DFT results

r2SCAN-L predicts that Cu2 Ga2 Pa1 in I4/mmm has a magnetic moment of 0.00 μ_B/atom.
r2SCAN predicts that Sr2TiPt7As3 in I-4m2 has a magnetic moment of 0.00 μ_B/atom.
r2SCAN predicts that Ac6 Np1 O12 in R-3 (remark: the magnetic order is undecided) has a magnetic moment of 0.05 μ_B/atom.
r2SCAN predicts that In3 Ni5 Rh1 Sn3 in Pmm2 has a magnetic moment of 0.00 μ_B/atom.